formula & symmetry & case & method & calculated band gap [eV] \\
\hline
K4AuI2Cl & P-1 & - & DFT (PBEsol) & 3.0 \\
Cu2ZnGeTe3Se & #1 & P1 configuration, 42% heteroatomic pairs & BEEF-vdW & 0.0 \\
Mg2Ag3Cd3 & P-6m2 & +1.6% uniaxial strain along [1-100], other dimensions held & DFT (PBEsol) & 0.0 \\
FeCo4Ga3 & #47 & - & DFT (PBEsol) & 0.0 \\